When In2Al2N3As (Pmm2) is calculated with PET-OMat-S (machine-learned potential), the lowest zone-center optical phonon frequency (negative if imaginary) is 72.83 cm^-1. We ran DFT (PBEsol) on BaSrPd2Ga2 (P-3m1) and found that its lowest zone-center optical phonon frequency (negative if imaginary) is 59.10 cm^-1, its basal-plane ρe-ph at room temperature is 21.74 μΩ·cm, its phonon-limited resistivity along the c axis at room temperature is 60.64 μΩ·cm, its electron-phonon coupling constant λ is 0.464 and its electron mean free path λ (300 K) is 6.310 nm. We ran rVV10 on ordered W0.25Mo0.75Te2 (Imm2) (+3% (010) biaxial strain, out-of-plane dimension fixed) and found that its lowest zone-center optical phonon frequency (negative if imaginary) is 19.08 cm^-1. When stannite Cu2CdGeTe4 (+1.6% uniaxial deformation along [001]) is calculated with DFT (PBEsol), the lowest zone-center optical phonon frequency (negative if imaginary) is 42.42 cm^-1. We ran r2SCAN meta-GGA on Ga3Al2N4Sb (R3m) and found that its lowest zone-center optical phonon frequency (negative if imaginary) is 36.66 cm^-1. When YHf2TaO8 (I-4m2) is calculated with MACE-MPA-0 (machine-learned potential), the lowest zone-center optical phonon frequency (negative if imaginary) is -130.1 cm^-1. When Nb4PdAg (Cmmm) is calculated with DFT (PBEsol), the lowest zone-center optical phonon frequency (negative if imaginary) is 82.08 cm^-1. When Mg2HgZn5Se8 (P3m1) (-1.5% uniaxial deformation along [11-20]) is calculated with r2SCAN meta-GGA, the lowest zone-center optical phonon frequency (negative if imaginary) is 16.89 cm^-1. When Sn7Se5Te2 (R-3m) (shear strain of +4.5% between the [11-20] and [0001] directions) is calculated with r2SCAN meta-GGA, the lowest zone-center optical phonon frequency (negative if imaginary) is -63.84 cm^-1. We ran r2SCAN meta-GGA on ordered Hf1.5Ti0.5Pd (P4mm) and found that its lowest zone-center optical phonon frequency (negative if imaginary) is 62.29 cm^-1. We ran DFT (PBEsol) on ZrHf2Ru3 (P4/mmm) and found that its lowest zone-center optical phonon frequency (negative if imaginary) is 75.29 cm^-1, its basal-plane ρe-ph at room temperature is 5.876 μΩ·cm, its phonon-limited resistivity along the c axis at room temperature is 6.507 μΩ·cm, its electron-phonon coupling constant λ is 0.141 and its electron mean free path λ (300 K) is 39.78 nm. We ran r2SCAN+D3(BJ) on Ba3MoO6 (C2/m) ((010) plane strained biaxially by +1%) and found that its lowest zone-center optical phonon frequency (negative if imaginary) is 77.18 cm^-1, its mean high-frequency relative permittivity is 4.471 and its polarization-averaged long-wavelength refractive index is 2.114. We ran PET-MAD-S 1.6 (machine-learned potential) on Mg2Cd4SeTe5 (P3m1) and found that its lowest zone-center optical phonon frequency (negative if imaginary) is 17.15 cm^-1. We ran r2SCAN meta-GGA on LaAgMo2O8 (I-4) and found that its lowest zone-center optical phonon frequency (negative if imaginary) is 75.60 cm^-1, its mean high-frequency relative permittivity is 4.450, its polarization-averaged long-wavelength refractive index is 2.109 and its Δn (ne − no) is -0.033. We ran r2SCAN+D3(BJ) on AlZn3GaSe6 (R3m) (lattice parameters set to ScZn3GaSe6 values) and found that its lowest zone-center optical phonon frequency (negative if imaginary) is 26.90 cm^-1. When Mg3V2O8 (Cmce) (+0.5% biaxial strain in the (001) plane) is calculated with r2SCAN meta-GGA, the lowest zone-center optical phonon frequency (negative if imaginary) is 144.4 cm^-1, the mean high-frequency relative permittivity is 3.551 and the polarization-averaged long-wavelength refractive index is 1.884. When ordered HfGa0.5Al0.5 (Fm-3m) is calculated with MACE-MPA-0 (machine-learned potential), the lowest zone-center optical phonon frequency (negative if imaginary) is 116.9 cm^-1. When Ru3Pt2Ni (P4/mmm) (+1.5% biaxial strain in the (100) plane, other dimensions held) is calculated with MACE-MPA-0 (machine-learned potential), the lowest zone-center optical phonon frequency (negative if imaginary) is 77.19 cm^-1. We ran rVV10 on Sb4Te4I3Cl (Cm) and found that its lowest zone-center optical phonon frequency (negative if imaginary) is 20.73 cm^-1. We ran DFT (PBEsol) on TaB (Cmcm) (+1.5% uniaxial deformation along [001]) and found that its lowest zone-center optical phonon frequency (negative if imaginary) is 168.8 cm^-1. We ran PET-OMat-S (machine-learned potential) on In4Al2AsSb5 (P3m1) (+2% (0001) biaxial strain, out-of-plane dimension fixed) and found that its lowest zone-center optical phonon frequency (negative if imaginary) is 24.11 cm^-1. We ran r2SCAN meta-GGA on anti-K2NiF4-type Ca4As2O and found that its lowest zone-center optical phonon frequency (negative if imaginary) is 107.2 cm^-1. When Sr4CdO5 (I4/mmm) is calculated with r2SCAN meta-GGA, the lowest zone-center optical phonon frequency (negative if imaginary) is -60.15 cm^-1, the mean high-frequency relative permittivity is 3.941, the polarization-averaged long-wavelength refractive index is 1.985 and the Δn (ne − no) is -0.007. When Ta5Ru (Cmmm) is calculated with DFT (PBEsol), the lowest zone-center optical phonon frequency (negative if imaginary) is 104.0 cm^-1.